Simulation summary

- amorphous InGaZnO4 quenched at 3 K/ps, O atom (neighbours In at 2.16 Å (which has 6 O), In at 2.18 Å (6 O), In at 2.19 Å (6 O); 3.76 Å from the defect) at an O vacancy (charge 0; the missing O was bonded to 2 Ga and 1 Zn; nearest metals Zn at 1.4 Å, Ga at 1.6 Å, Ga at 2.6 Å, Ga at 3.2 Å and Zn at 3.5 Å), broadening width 1 eV, energies corrected to reproduce the experimental peak in ZnO: LAK with a full core hole on r²SCAN geometries (remark: such values missed their lab check; a learned potential made the glass) O K-edge onset energy (σ = 0.25 Mb) 531.00 eV, intensity-weighted mean energy of the O K-edge absorption (528–548 eV) 537.94 eV, location of the 1st of 2 maxima in the O K-edge absorption cross-section 532.5 eV, hν at the 2nd of 2 O K-edge absorption maxima 537.4 eV
- HCl-modified H-Si(111) (originally one H on each top Si, 5.2 HCl/nm² added), recoil ejection of SiCl3 from the surface, recoil group: whole SiCl3, direction: outward normal, surface attachment: 1 Si-Si bond, depth of group's Si below highest atom: 1.72 Å, cell: 1.15 nm², temperature: 0 K: r²SCAN molecular dynamics (remark: not checked against measurements) estimated final outward KE of escaped SiCl3(SiH2) following a recoil of 6.102 eV 0.24 eV
- the hcp Os(0001) / fcc Cu(111) junction, listed from the bottom up, matched at 13:16 surface cells, strained by up to 1.2%, each crystal's close-packed rows turned from the last one's by 14°: r2SCAN (remark: an idealized interface) interfacial separation between the underlying Os and the overlying Cu 2.28 Å, minimum Os-Cu distance between the bottom Os layer and the top Cu layer 2.48 Å
- bare molybdenum(110), reaction [C2H5O]* + Mo(PhEt)2 → [C2H5O]Mo(PhEt)* + PhEt (Mo(PhEt)2 = bis(ethylbenzene)molybdenum) at a full inhibitor layer of ethanol (bound by EtOH → C2H5O* + ½ H2; 5.9 per nm²), less one molecule per cell,, 1.54 nm² of surface per supercell: r²SCAN+rVV10 (remark: not checked against measurements; from a constrained structure, not a true saddle; the reference layer relaxed to a lower form) ETS − E(separated reactants) 2.09 eV, energy barrier with respect to the adsorbed state 2.89 eV
- dried amorphous SiO2, with strained, exposed Si and 1.4 free OH per nm², O atom (bonded to C, and to Si of the surface) of intact adsorbed HCOOH, coverage 0.69 per nm²: HSE06 ΔSCF on r²SCAN+rVV10 geometries (remark: not checked against measurements; one small patch, and a learned potential made the glass; the surface is metastable, as it has a lower form; at best metastable, as a reacted form is lower; less sure, as electrons probably drifted into a level that the hole pulls down) EB(O 1s) − EB(O 1s, O bonded to C in HCOOH gas) 2.15 eV
- bare ruthenium(0001), reaction HfCp2Me2 → C12H15Hf* + H* (by C-H scission; HfCp2Me2 = bis(cyclopentadienyl)dimethylhafnium), 1.01 nm² of surface per supercell: r²SCAN+rVV10 Bader charge of the reacting C atom at the transition state -0.35 e, Bader charge of the reacting H atom at the transition state -0.02 e
- amorphous HfO2 with 6.7 OH per nm², reaction [C4H7O2]* + HfCp(NMe2)3 → NMe2* + [C4H7O2]Hf(C5H5)(NMe2)2* (HfCp(NMe2)3 = (cyclopentadienyl)tris(dimethylamido)hafnium) at a full inhibitor layer of butanoic acid (bound by nPrCOOH + OH* → C4H7O2* + H2O; 5.0 per nm²), 1.19 nm² cell, gas at 10 Pa: transition-state theory on HSE06-D3(BJ)//r²SCAN+rVV10 (remark: not checked against measurements; from a constrained structure, not a true saddle; one patch of a glass that a learned potential made; the final products' energy is unknown; with estimated vibrations) log10 of the net rate per site in s⁻¹ at 150 °C, ignoring competing reactions -50.3, log10 of the net rate per site in s⁻¹ at 250 °C, ignoring competing reactions -42.1, log10 of the net rate per site in s⁻¹ at 350 °C, ignoring competing reactions -36.4
- β-Si3N4(0001) with 6.0 OH and 6.0 NH per nm², carrying the product of Mo(CO)6 → Mo(CO)5* + CO, reaction Mo(CO)5* + H2 → Mo(CO)5(H2) (which leaves the surface), 1.50 nm² of surface per supercell: HSE06-D3(BJ)//r²SCAN+rVV10 (remark: not checked against measurements; the slab has a lower form) energy of the adsorbed products relative to the separated reactants -0.03 eV, ΔE_rxn (separated reactants → separated products) 0.57 eV, energy required to desorb the gaseous product 0.60 eV
- Cu(111) covered by one pseudomorphic Ni monolayer: RPBE (remark: the added element's arrangement is assumed) work function Φ 4.9 eV